DFT results

- AgNi2Sn (P4/mmm, no. 123): LDA (VWN) density of states N(E) averaged over approximately E_F ± 0.2 eV 0.647 states/eV per atom, average electron speed at the Fermi level 3.676 10⁵ m/s
- MgIr2Ga (P4/mmm, no. 123): DFT-HSE06 density of states N(E) averaged over approximately E_F ± 0.2 eV 0.200 states/eV per atom